First-principles data

r²SCAN run on Hf2V3Co (space group R-3m) finished: magnetic moment = 0.0 μB per atom
r2SCAN+rVV10 run on BaMg2Ge2 (space group I4/mmm) finished: elongation of the equilibrium shape = 1, flatness of the equilibrium shape = 1.44, share of the equilibrium shape on its main form of face = 68 %, mean surface energy of the equilibrium shape = 0.792 J/m², formation energy of a 5 nm particle = -0.411 eV per atom, sphericity of the equilibrium shape = 0.90
r2SCAN+U run on LiTi₂O₄ (space group P1̄) finished: shear modulus = 55 GPa, Young's modulus = 139 GPa
GGA-PBEsol run on Mo₅C₂ (space group C2/c) finished: formation energy = -0.1 eV per atom
r2SCAN+U run on ZnNi₉O₁₀ (space group P1̄) finished: volume = 9 Å³ per atom
r²SCAN run on (100) Ni₈ZnSi₂ surface (space group Immm), ISPIN = 1 finished: work function = 4.8 eV
r²SCAN run on PrMg₆Si₂ (space group P4/mmm) (remark: 4f moments left out) finished: magnetic moment = 0.0 μB per atom
r2SCAN+rVV10 run on (111) Zr₄GaP surface (space group P4/mcc) finished: work function = 3.6 eV
r²SCAN run on (001) Fe₂GeO₅ surface (space group P1̄) finished: adsorption energy of H2O on a metal or metalloid ion = -1.05 eV, adsorption energy of NH3 on a metal or metalloid ion = -1.22 eV, adsorption energy of H2O on a metal or metalloid ion less that of NH3 = 0.16 eV
r²SCAN run on (210) Ni₂ZnSb surface (space group Fm3̄m), ISPIN = 1 finished: work function = 4.5 eV
r²SCAN run on Ti₅VC₃ (space group C2/m) finished: formation energy = -0.7 eV per atom
LDA run on HfPtSi (space group Pnma) finished: bulk modulus = 219 GPa